Computed values

rev-vdW-DF2//r2SCAN+rVV10 predicts that the etch step *RhBr2 + *Br → RhBr3(g) (the Rh is an adatom, and takes Br from the terrace) on Rh(111) with a terrace Br coverage of 4.0 nm⁻² (0.99 nm² cell) (remark: not checked against measurements; its electronic state is in doubt; r2SCAN+rVV10's magnetism here may be an artefact; the open-shell product is less sure; the product is barely a minimum) has a desorption energy of the product molecule of 4.32 eV.
transition-state theory on rev-vdW-DF2//r2SCAN+rVV10 gives the reaction Si2H6(g) → Si2H5* + H* (dissociative adsorption) at two neighbouring atoms of a step's edge (bare Si and bare Si) on stepped Si(001)-(2×1) with nonrebonded SB steps, H-terminated except at the reaction site (4.73 nm² cell) (remark: r2SCAN+rVV10 missed its lab check on barriers; a spin crossing wasn't calculated; its electronic state is in doubt) a log₁₀ of the rate of crossing the barrier from the gas, per free site, in s⁻¹, at p = 1 Torr and T = 400 °C of 4.1, a log₁₀ of the rate of crossing the barrier from the gas, per free site, in s⁻¹, at p = 1 Torr and T = 600 °C of 3.7, a log₁₀ of the rate of crossing the barrier from the gas, per free site, in s⁻¹, at p = 1 Torr and T = 800 °C of 3.5 and a log₁₀ of the rate of crossing the barrier from the gas, per free site, in s⁻¹, at p = 1 Torr and T = 1000 °C of 3.3.
transition-state theory on rev-vdW-DF2//r2SCAN+rVV10 gives the reaction Ru(tmm)(CO)3 → Ru(tmm)(CO)2* + CO (Ru(tmm)(CO)3 = tricarbonyl(trimethylenemethane)ruthenium) at a full inhibitor layer of aniline (bound by aniline + OH* → C6H6N* + H2O; 2.3 per nm²) on hydroxylated monoclinic ZrO2(-111) facet bearing 4.5 bridging OH groups per square nanometer (1.33 nm² cell, gas at 10 Pa) (remark: not checked against measurements; with estimated vibrations) a log10 of the rate constant from the adsorbed state in s⁻¹ at 250 °C of -8.3.
HSE06 predicts that the N dopant at the O site of amorphous In-Zn-O with cation ratio In:Zn = 1:3 (at an O site originally bonded to Zn at 2.02 Å, In at 2.11 Å, In at 2.11 Å, In at 2.45 Å) (remark: a learned potential made the glass; not checked against measurements, and a related check on crystals missed; a single hole may be bound too weakly; one site in one model) has a (0/+1) charge transition level below the CBM of 0.62 eV, a (-1/0) charge transition level below the CBM of 0.40 eV, a (0/+1) charge transition level above the VBM of 1.45 eV and a (-1/0) charge transition level above the VBM of 1.67 eV.
r2SCAN gives an In atom (with a share of the trapped electrons; neighbours O at 2.08, 2.13, 2.21 and 2.30 Å; nearest metal Zn at 2.96 Å; 1.92 Å from the defect) at an O vacancy (charge 0; the missing O was bonded to 2 In and 2 Zn; nearest metals Zn at 1.7 Å, In at 1.9 Å, In at 2.1 Å, Zn at 2.6 Å and Zn at 3.2 Å) in a-InGaZnO4 obtained at a quenching rate of 270 K ps⁻¹ (remark: such values missed their lab check, which had only other elements; a learned potential made the glass) a C_Q(¹¹⁵In) of 243 MHz and an asymmetry η_Q of the quadrupole coupling tensor of 0.42.
optB88-vdW//rev-vdW-DF2 gives the reaction BH* → B* + H* on Ir(111) (remark: not checked against measurements) a Δ_rE for separately adsorbed species of 0.29 eV.
optB88-vdW//rev-vdW-DF2 gives the reaction AlCpI2* → AlI2* + (Cp)* on Al/Sc-terminated Al3Sc(111) (remark: the same calculation in rev-vdW-DF2 missed its lab check) a forward barrier E_a,fwd, referenced to the adsorbed reactant of 0.23 eV and a transition-state energy referenced to the vapour-phase reactant of -2.30 eV.
RPBE//r2SCAN+rVV10 gives the reaction Al* + F* + C2H6(g) → Al(C2H5)* + HF(g) at a top Al atom (originally bonded to 5 F) on 5-coordinate surface site on α-AlF3(01-12) (1.92 nm² cell) (remark: not checked against measurements; a state may be metastable) a reaction energy for uptake of the ligand of 2.93 eV.